First-principles data

## W5Si3 [I4/mcm], W5Si3-type structure, in tension along [110], other stresses relaxed
r2SCAN results
transverse strain ε_[001] under an applied tensile strain of 1%: -0.3 %
transverse strain ε_[001] under an applied tensile strain of 2.5%: -0.6 %
transverse strain ε_[001] under an applied tensile strain of 5%: -1.2 %
transverse strain ε_[001] under an applied tensile strain of 7.5%: -1.8 %
transverse strain ε_[001] under an applied tensile strain of 10%: -2.4 %

## Ru [P6_3/mmc], ordered alloy with Mn substituting for 1 of 16 Ru atoms, neutral Ru15Mn supercell, space group P-6m2, uniaxial tension along [0001], all other stress components relaxed
r2SCAN results
transverse strain ε_[2-1-10] under an applied tensile strain of 11.2%: -1.8 %
transverse strain ε_[2-1-10] under an applied tensile strain of 12.5%: -2.1 %
transverse strain ε_[2-1-10] under an applied tensile strain of 15%: -2.5 %
transverse strain ε_[2-1-10] under an applied tensile strain of 17.5%: -2.8 %

## CeO2 [Fm-3m], cubic fluorite phase, [100] tensile loading, zero lateral and shear stresses
r2SCAN results
remark: run without spin, though a magnetic state lies lower at the highest stress; past the first instability in r2SCAN
transverse strain perpendicular to the loading direction and to [010] at 52.5% tensile strain: -2.2 %
transverse strain perpendicular to the loading direction and to [010] at 55% tensile strain: -2.1 %
transverse strain perpendicular to the loading direction and to [010] at 57.5% tensile strain: -2.0 %

## CdTe [F-43m], under uniaxial compression along [100], all other stress components relaxed
r2SCAN results
transverse strain along [010] at 12% compressive strain: 5.1 %
transverse strain along [010] at 14% compressive strain: 6.0 %
transverse strain along [010] at 16% compressive strain: 6.9 %
transverse strain along [010] at 18% compressive strain: 7.8 %
transverse strain along [010] at 20% compressive strain: 8.6 %
transverse strain along [010] at 22% compressive strain: 9.5 %